Computed values

6H-Ru<sub>2</sub>CaBa<sub>3</sub>O<sub>9</sub> by HSE (remark: not the ground state; doubtful: a missing or small moment may come from starting with too little spin, or none) -> theoretical widest band gap in the vicinity of the Fermi level 1.602 eV, theoretical energy of the lowest unoccupied state relative to the highest occupied state 1.602 eV, maximum site-projected spin moment 1.168 μ_B
SnSb<sub>2</sub>Te<sub>4</sub> [R-3m, No. 166] by GGA-PBEsol -> theoretical energy of the lowest unoccupied state relative to the highest occupied state 0.197 eV
BiSb3Se4Te2 [Cm], sheet, 3 layers by r²SCAN+D3(BJ) -> theoretical direct gap E<sub>g</sub>,dir 0.778 eV
Sr2MnRh4Sb3 [P-4m2] by MACE-MPA-0 (machine-learned potential) (remark: not the ground state) -> bulk modulus 84 GPa
CuNi<sub>2</sub>Co<sub>2</sub> [P-3m1, No. 164] by r²SCAN -> D(E) averaged from about 0.2 eV below to about 0.2 eV above E<sub>F</sub> 0.692 states/eV per atom, spin polarisation near the Fermi level -58.28 %, maximum site-projected spin moment 1.846 μ_B
lead germanate [P3, No. 143] by HSE (remark: doubtful: it includes the strain energy of another functional's geometry) -> enthalpy of formation -1.47 eV per atom
PbB2Se4 [I422], Sb substituting for Se, 1 in 16 by r²SCAN+rVV10 -> theoretical widest band gap in the vicinity of the Fermi level 1.608 eV, theoretical energy of the lowest unoccupied state relative to the highest occupied state 0.000 eV
Co<sub>3</sub>MnB<sub>2</sub> [Fmm2, No. 42], (110) surface, t<sub>film</sub> = 3.6 Å by GGA-PBEsol -> surface energy 2.96 J m⁻²